DFT results

aqueous conversion of [Ru(C10H12N2O8)(H2O)]²⁻ (octahedral, singlet, ligand bound by 2 amine N and 3 carboxyl O) to [Ru(C10H12N2O8)]²⁻ (octahedral, singlet, ligand bound by 2 amine N and 4 carboxyl O), balanced by liquid water; ligand, in any protonation state: ethylenediaminetetraacetate / r2SCAN-D4/SMD//B3LYP-D4 with no outer waters (remark: not checked against measurements) / ΔG° at 25 °C: -11.6 kJ/mol